Simulation summary

r²SCAN gives Dy2BC (space group C2/m) a London penetration depth without defects in r2SCAN, with any correction for spin-orbit coupling of 96 nm, a coherence length without defects in r2SCAN, with any correction for spin-orbit coupling of 1486 nm, a product of λ and the phonons' mean square energy in r2SCAN, with any correction for spin-orbit coupling of 715 meV² and a logarithmic mean energy of the phonons that couple of 25.4 meV.
r²SCAN gives GdNi3 (space group R-3m) an energy of formation of -0.32 eV/atom.
r2SCAN+U gives RbCu5V3O13 (space group P-1) (temperature: 300) a share of the heat-carrying phonons' scattering that is by four-phonon collisions at 300 K by the Boltzmann equation in r2SCAN+U of 14.1 % and a free path beyond which half of the heat is carried at 300 K by the Boltzmann equation in r2SCAN+U of 19.5 nm.
TASK predicts that chalcopyrite lithium gallium telluride (space group I-42d) has a calculated excess of the least direct gap over the band gap in TASK of 0.22 eV.
r2SCAN+rVV10 gives BaMgF4 (space group Cmc21) a lowest optical vibration of 61 cm⁻¹, a highest vibration at Γ, with the longitudinal shift of 593 cm⁻¹, a total width of the hyperbolic ranges of 381 cm⁻¹ and a lowest polar vibration of 61 cm⁻¹.
r2SCAN+U predicts that Zn2NiSeO6 (space group R3) has a density of 6.15 g/cm³ and an energy above competing phases of 76 meV/atom.
Ziman's formula (on r2SCAN's electron-phonon coupling, with PBEsol's spin-orbit correction) predicts that VW3 (space group Fm-3m) has a rise of the phonon-limited resistivity with temperature at 300 K in r2SCAN, with any correction for spin-orbit coupling of 0.386 % per K.
a model fitted to full electron-phonon transport (PBEsol, on bands fitted to HSE06's) predicts that ordered CdTe0.25Se0.75 (space group Pmm2) has a peak power factor with electrons of 7.9 μW/(cm K²).
r²SCAN gives InGeTe3 (space group P-31m) an electronic permittivity of 11.80.
time-dependent r2SCAN predicts that Sr2InGe (space group P21/m) has a main peak of electron energy loss by TDDFT of 11.5 eV.
r²SCAN predicts that the (1-10) surface of BiMoO4 (space group P-1) has a surface energy of 0.47 J/m2.
r²SCAN gives Zn2GeSiN4 (space group P21) an energy of formation of -0.64 eV/atom.
HSE06, on the structure from r2SCAN, of the electrons alone, at long wavelengths predicts that Ba2YF7 (space group C2/c) has a birefringence in HSE06 of 0.011 and a refractive index in HSE06 of 1.564.
r²SCAN gives Sc3IrSi3 (312) (space group Pnma) a surface energy of 1.70 J/m2.
r2SCAN+rVV10 predicts that YTe2 (space group P4/nmm) has a net moment of 0.00 μB/atom.
PET-MAD gives Lu2O2(CN2) (space group P-3m1) (temperature: 1600) a difference between the largest and the smallest expansion along the cell's axes, from 300 K to 1600 K, in dynamics under a universal potential of 2.5 10⁻⁶/K.